Formula & Case & Functional & Remark & Result \\
\hline
amorphous In-Ga-Zn oxide (In:Ga:Zn = 1:2:1) & In atom (neighbours O at 2.08, 2.20, 2.23 and 2.31 Å; nearest metal Ga at 2.91 Å; 1.47 Å from the defect) with the most spin in its sphere at an O vacancy with one H 3.8 Å away (charge 0; as H on metal; the missing O was bonded to 1 In and 2 Ga; the metals nearest to the vacant site are In at 1.5 Å, Ga at 1.8 Å, Zn at 2.3 Å, Ga at 2.8 Å and Zn at 3.7 Å) & r²SCAN & a learned potential made the glass; this form is never the stable one in HSE06 & s-channel spin population in the atom's projector augmented-wave sphere 0.098 electrons; p-orbital spin population in the atom's PAW sphere 0.074 electrons; spin-up minus spin-down d occupation in the atom's PAW sphere 0.007 electrons \\
initially bare NbN(100) after substitution of 5.2 N per nm², each by 3 Cl & removal of one surface atom as NbCl5(g), surface unit cell of 0.78 nm² & RPBE//r2SCAN+rVV10 & not checked against measurements; a rebuilt layer, which a real surface needn't reach; an upper bound; r2SCAN+rVV10's magnetism here may be an artefact; the slab may be too thin & energy cost of removal at the easiest site found, with any ligands abstracted from the surface 0.45 eV \\